Computed values

[TASK on r²SCAN geometries] rhombohedral InGaZnO4 (R3m) with Ta substituting for 25% of the Ga (3.1×10²¹ dopants per cm³), crystal with Ga and Zn in separate layers, periodic array of neutral dopants, at the undoped r2SCAN lattice, no spin-orbit coupling (remark: not checked against measurements): E_V(doped) − E_V(undoped) with the host cores aligned = -0.185 eV, spectral weight retained by the valence band edge = 95 %, percentage contribution of tantalum to the valence band maximum (VBM) = 0.8 %, minority-minus-majority spin splitting of the valence band maximum (VBM) = 0.017 eV, shift of the conduction band minimum on doping, referenced to the host atomic cores = -0.083 eV, CBM spectral weight = 95 %
[r²SCAN+SOC + Boltzmann transport with a constant mean free path] AlB2-type HfB2 [P6/mmm], r2SCAN structure (remark: not checked against measurements): transverse Lorentz-force magnetoresistance Δρ/ρ (mean over three axes, B × MFP = 100 T nm) = 1.6 %, transverse Lorentz-force magnetoresistance Δρ/ρ (mean over three axes, B × MFP = 1000 T nm) = 74 %, longitudinal orbital magnetoresistance Δρ/ρ at Bℓ = 100 T nm, averaged over three axes = 1.3 %, longitudinal orbital magnetoresistance Δρ/ρ at Bℓ = 1000 T nm, averaged over three axes = 41 %
[HSE06 ΔSCF on r²SCAN geometries] cubic Y2O3 [Ia-3], Si on Y's site next to interstitial O, charge +1, on the Y site with 6 O at 2.25 to 2.33 Å, atom: Si with 4 O at 1.65 to 1.75 Å, part of the defect (remark: such values missed their lab check; the frozen core may make Si's shifts 10 to 20% too large): Si 2p core-level binding energy shift relative to substitutional Si on the Y site in charge state +1 = 0.54 eV
[PBE0-D3(BJ)//ωB97X-D3(BJ)] gas-phase DI process e⁻ + AgCl(NH3) → 2e⁻ + AgCl⁺ + NH3 (remark: not checked against measurements): thermochemical threshold E_th(0 K) = 11.15 eV